| Crystal | System | Theory | Remark | ΔE_rxn per molecule (vs uncoated surface + gas, negative if favourable) [eV] | Work function Φ of the uncoated substrate [eV] |
|---|---|---|---|---|---|
| bare TiN(100) | ordered monolayer of the thiol C12H23F3S (R-SH → RS* + ½ H2, R = 12,12,12-trifluorododecyl), 3.74 molecules per nm², 1 per cell | BEEF-vdW on rev-vdW-DF2 geometries | not checked against measurements | -1.37 | 3.15 |